Calculated properties

elementary step CH3O* + * → HCHO* + H* on TaSi2(10-12) with Si termination by r2SCAN+rVV10//rev-vdW-DF2 (remark: not checked against measurements; the surface itself rearranges) → reaction energy relative to isolated adsorbed species, without coadsorbate interactions 0.18 eV
α-Al2O3 with a fluorinated (0001) facet carrying bridging fluorine at an areal density of 15.3 nm⁻², surface Al atom (bonded to 3 F and 3 O; 0.8 Å below the surface's top heavy atom; one of 14 alike) by r2SCAN+rVV10 → internuclear distance of the aluminum-fluorine bond 1.76 angstrom, internuclear distance of the aluminum-oxygen bond 1.92 angstrom
CdTe (space group F-43m), S_Te at the (111) CTB, rotation-type twin, total supercell charge 0 by r²SCAN (remark: not checked against measurements) → segregation energy at the site closest to the fault plane (negative = bound) -0.003 eV, change in fault energy per 1% of sites, estimated for a dilute random solid solution -0.1 mJ/m²
a-SiO2 slab with 4.1 surface OH per nm², reaction [C2H3O2]* + Mo(cht)(CO)3 → [C2H3O2]Mo(cht)(CO)2* + CO (Mo(cht)(CO)3 = tricarbonyl(cycloheptatriene)molybdenum) at a full inhibitor layer of acetic acid (bound by AcOH + OH* → C2H3O2* + H2O; 3.4 per nm²), 1.45 nm² supercell by optB88-vdW//r2SCAN+rVV10 (remark: not checked against measurements; an unconfirmed saddle; one patch of a glass that a learned potential made; the slab has a lower form) → transition-state energy relative to the separated reactants 0.60 eV, barrier height measured from the adsorbed state 1.55 eV
AlSb, Te on the Sb site (Te(Sb)) by DD-RSH-CAM → d_NN(Te–Al) at q = -1 2.69 angstrom, Te displacement from the ideal lattice site, charge state -1 0.25 angstrom
filled β-Mn-type Mo3Pd2N, DFT-r2SCAN optimised crystal structure by r2SCAN + Boltzmann transport with a constant relaxation time (remark: this method missed its lab check on Hall coefficients for a constant mean free path; the mean Hall coefficient's sign depends on the scattering that is assumed) → low-field ordinary Hall constant at 295 K (positive if hole-like) -3.25 ×10⁻¹⁰ m³/C
Si, vacancy–Te defect pair (V(Si)–Te(Si)), charge +1, spin 1/2, about Cs symmetry, nucleus: Si with 4 Si at 2.35 to 2.36 Å, 5.9 Å from the atom with the most spin by r2SCAN on HSE06 geometries → net spin within the atom's Voronoi cell 0.015 electrons
BPSG with an atomic ratio B:P:Si = 3:2:14 (modeled as Si28B6P4O75), reaction B-O + HF → B-F + H-O of one molecule with one B-O bond, reactant complex at one typical site, bond length 1.36 Å, attacked B bound to 3 O, leaving O bound to 1 B and 1 Si with a bond angle of 124° by r2SCAN+rVV10 (remark: the glass is a bond-switching model) → net Bader charge of the boron atom under attack 2.43 e, net Bader charge on the departing O -1.62 e, Bader charge q of the F from the incoming molecule -0.79 e, net atomic charge of the transferred H from Bader analysis 0.76 e
β-Ga2O3 (C2/m) with Ti on 4.17% of the Ga sites (1.6×10²¹ cm⁻³), periodic array of neutral dopants, site beside 6 O, at the undoped r2SCAN lattice, site symmetry m by r²SCAN (remark: the same calculation in HSE06 missed its lab check; dopant states pin the Fermi level, so the carrier count is an estimate) → spin-orbit-induced relative change in m*_opt of the undoped host at equivalent rigid-band electron doping 0.0 %
polar orthorhombic (Pca21) Hf0.5Zr0.5O2 with Tb on 12.5% of the cation sites and compensating vacancies on 3.12% of the O sites, stress-free, one quasi-random Hf14Zr14Tb4O62 cell, single domain, axis 1 the long one and 3 along the polarization as counted from fluorite by r²SCAN (remark: not checked against measurements) → e31 piezoelectric coefficient -0.31 C m⁻², e32 piezoelectric coefficient -1.12 C m⁻², e15 piezoelectric coefficient 0.16 C m⁻², e24 piezoelectric coefficient 0.71 C m⁻²
intermediate in the aqueous oxidation of the Si-Si bond of Si(OSiH3)2(SiH3)-SiH3 (a cluster model of silicon under its native oxide) by peracetic acid, 3 further explicit waters, etchant at 1 mol/L, multistep oxidation; at this point: adduct by ωB97M-V/SMD//B3LYP-D4 → bond order (Wiberg) of the Si–Si linkage to the departing fragment 0.91, IAO partial charge of the central Si 1.05 e, leaving-silicon IAO charge 0.32 e
antipolar orthorhombic (Pbca) HfO2, clamped to the polar phase's (011) plane at +1% biaxial strain, in its own lowest orientation by r2SCAN+rVV10 (remark: not checked against measurements) → pseudocubic short-axis length 4.993 angstrom, intermediate axis length of the pseudocubic unit cell 5.057 angstrom, maximum pseudocubic lattice parameter 5.283 angstrom
silicon dangling bond with two Si neighbors and one O neighbor, near the interface of a HfO2/SiO2 bilayer on Si(001), 0.6 Å into the Si from interface 1, the upper (001) face of Si against SiO2, total charge 0, reaction: Si-H + HCl → Si-Cl + H2 by HSE06 + transition-state theory with a kT/h prefactor (remark: one path at one site in one model; not checked against measurements) → log₁₀ of the forward reaction rate (s⁻¹) including zero-point energy at 125 °C -20.2, log₁₀ of the forward reaction rate (s⁻¹) including zero-point energy at 400 °C -6.5
isolated H2S molecule on unsupported graphene with a V_6 pore (one hexagon removed) lined by 6 N atoms in place of C by transition-state theory on HSE06-D3(BJ) on r2SCAN+rVV10 geometries (remark: not checked against measurements; assumes that the spin changes freely; the molecule can also react with the sheet; rough, by a factor of ten or more; no tunnelling) → log10 of the number of permeation-barrier crossings per pore per second from feed gas at 1 bar and 25 °C -13.5, log10 of the number of permeation-barrier crossings per pore per second from feed gas at 1 bar and 400 °C -3.2
amorphous Si3N4 with surface densities of 4.3 NH2 and 4.3 NH per nm², HfI4 adsorbed on a full inhibitor layer of acetylacetone (enol) (bound by Hacac + NH2* → C5H7O2* + NH3; 3.4 per nm²), less one molecule per cell,, 1.16 nm² supercell by transition-state theory on rev-vdW-DF2//r2SCAN+rVV10 (remark: not checked against measurements; one patch of a glass that a learned potential made; the slab has a lower form; with estimated vibrations) → Arrhenius parameter E_a of molecular desorption at 250 °C 1.39 eV, log10 of the molecular desorption rate constant in s⁻¹ at 150 °C 1.6, log10 of the molecular desorption rate constant in s⁻¹ at 250 °C 4.8, log10 of the molecular desorption rate constant in s⁻¹ at 350 °C 7.0
step H2O* + Cl* → HCl* + OH* on Mo5Si3(110) with Si termination by RPBE//rev-vdW-DF2 (remark: not checked against measurements) → reaction energy relative to isolated adsorbed species, without coadsorbate interactions 0.63 eV
antiparallel SnS2 bilayer undergoing an interlayer translation from the AbC AcB to the AbC BaC registry, biaxially strained by +2%, stacking written from the bottom layer up, anion sites capitalized by rev-vdW-DF2 (remark: not checked against measurements) → lattice parameter fixed to that of the isolated monolayer at the same strain 3.750 angstrom, change in the electrostatic potential step (top vacuum minus bottom vacuum) -54.8 mV, 2D switchable OOP polarization (half the absolute change in dipole moment per area) 0.243 pC/m, 2D elastic stiffness constant C11 of the monolayer 61.3 N/m, 2D elastic stiffness constant C12 of the monolayer 13.4 N/m
wurtzite AlN:Hf with 6.25% cation-site substitution and 2.08% of cation sites vacant for charge compensation, (0001)-oriented film at 0% biaxial strain, single Al44Hf3N48 special quasirandom structure by r²SCAN (remark: not checked against measurements) → a lattice parameter 3.142 angstrom, lattice constant c 5.003 angstrom
Si dangling bond with three C neighbors and an added H atom near the 4H-SiC(11-20)/SiO2 interface, interface 2, 0.8 Å inside the 4H-SiC by r²SCAN (remark: one site in one model; shallow levels aren't counted; a lower structure may be missing) → stable charge state q for all Fermi levels in the 4H-SiC gap 0.00 e
B-Ta2O5 (space group C2/c), As on the O site (As(O)), 8f site, 2-fold Ta coordination, ⟨d⟩ = 1.92 Å by G₀W₀@r2SCAN + r2SCAN relaxation energies (remark: an unsure finite-size correction; the host's gap is unsure; not converged with the cell's size; not checked against measurements) → (+5/+3) level relative to the valence band maximum 2.83 eV
(10-10) face of AlN whose topmost Al atoms each carry one NH2 and whose topmost N atoms each carry one H, band of the rock of CH3 bonded to Si (mixed with the rock of NH2 bonded to Al; the 2nd highest in wavenumber of 3 such; 2 modes per cell) at the reacting site after the step N-H* + SiMe3(NMe2) → N-SiMe3* + HNMe2, cell area 0.9 nm² by rev-vdW-DF2 (remark: the product may have lower forms) → ω_harm (intensity-weighted mean) 740 cm⁻¹
neutral Si atom interacting with a neutral Cs atom in vacuum, lowest-energy electronic solution found by scalar-relativistic r2SCAN → splitting between the two lowest-energy electron configurations found (R = 0.9 Å) 0.01 eV, splitting between the two lowest-energy electron configurations found (R = 1 Å) 0.74 eV, splitting between the two lowest-energy electron configurations found (R = 1.1 Å) 0.02 eV, splitting between the two lowest-energy electron configurations found (R = 1.2 Å) 0.86 eV, splitting between the two lowest-energy electron configurations found (R = 2.2 Å) 0.63 eV, splitting between the two lowest-energy electron configurations found (R = 2.4 Å) 0.04 eV
neutral H atom interacting with a neutral Rh atom in vacuum, lowest-energy electronic solution found by scalar-relativistic r2SCAN → HOMO energy at 1.2 Å -5.16 eV, HOMO energy at 1.3 Å -5.17 eV
reaction EtCpH* → (EtCp)* + H* on Si-terminated IrSi(011) (axes b < a < c), EtCpH: 1-ethylcyclopentadiene by r2SCAN+rVV10//rev-vdW-DF2 (remark: not checked against measurements) → reaction energy relative to isolated adsorbed species, without coadsorbate interactions 0.24 eV
the reaction RuO3* → RuO2* + O* on Ru(0001) precovered with 5.9 N per nm², 1.02 nm² cell by optB88-vdW//rev-vdW-DF2 (remark: the same calculation in rev-vdW-DF2 missed its lab check on clean surfaces' barriers; any barrier to entering the layer is left out) → apparent activation barrier, referenced to the gas-phase reactant -3.31 eV
amorphous In-Ga-Zn oxide (In:Ga:Zn = 1:4:1), Ga atom (bonded to 4 O; 3.97 Å from the defect) at interstitial H (charge -1; as a hydroxyl; nearest metals Ga at 2.4 Å, Ga at 2.5 Å, In at 2.6 Å, Ga at 2.7 Å and In at 2.9 Å) by LAK on r2SCAN geometries (remark: such values missed their lab check; a learned potential made the glass; metals trap two of the electrons, and in HSE06 such forms are almost never as stable as charge +1; includes a lasting rearrangement of the glass) → C_Q (e²qQ/h) of ⁷¹Ga 16.1 MHz
clean (001) surface of C54-TiSi2, reaction Hf(NMe2)4 → Hf(NMe2)3* + NMe2* (Hf(NMe2)4 = tetrakis(dimethylamido)hafnium) at a full inhibitor layer of trimethoxy(propyl)silane (bound by Si(nPr)(OMe)3 → SiC5H13O2* + CH3O*; 1.3 per nm²), 1.57 nm² supercell by optB88-vdW//r2SCAN+rVV10 (remark: not checked against measurements; the slab has a lower form) → ΔE_rxn (separated reactants → adsorbed products) -0.44 eV
the gas-phase dissociation Si(NMe2)3(OiPr) → Si(NMe2)3 + OiPr by B2GP-PLYP-D3(BJ)//ωB97X-D3(BJ) (remark: not checked against measurements) → bond dissociation energy at 0 K 5.29 eV
gaseous AlEtCl, name: chloro(ethyl)aluminium by CCSD(T)//ωB97X-D3(BJ) (remark: not checked against measurements) → first vertical ionization energy 7.63 eV, vertical EA 1.20 eV, adiabatic EA 1.62 eV, anion VDE 1.95 eV
gas-phase dissociative electron attachment e⁻ + AsH2(SMe) → AsH2 + SMe⁻ by ωB97M-V//ωB97X-D3(BJ) (remark: not checked against measurements) → E_th (thermochemical, 0 K) 0.63 eV
gaseous Al2(C8H20N3)H5 (C8H20N3 has SMILES CN(C)CC[N-]CCN(C)C), from the crystal with space group P212121, 4 formula units per primitive cell by rev-vdW-DF2 → molecular dipole moment 5.38 D, average length of the Al–N bonds 2.104 angstrom
gas-phase dissociative ionization e⁻ + AlMe2(CH2SiMe3) → AlMe2⁺ + CH2SiMe3 + 2 e⁻ by ωB97M-V//ωB97X-D3(BJ) (remark: not checked against measurements) → E_th (thermochemical, 0 K) 9.71 eV